DFT results

monoclinic NpSb$_{2}$O$_{6}$ (space group C2/m) | r2SCAN+rVV10 | atomic volume: 14.7 A^3/atom
Sr3CdF8 (space group I4/mmm) | r2SCAN | atomic volume: 15.3 A^3/atom
tetragonal Pt$_{2}$BaAs$_{2}$ (space group I4/mmm) | r2SCAN | atomic volume: 21.9 A^3/atom
trigonal MgYTlBr$_{6}$ (space group P$\bar{3}$1c) | r2SCAN+rVV10 | atomic volume: 33.7 A^3/atom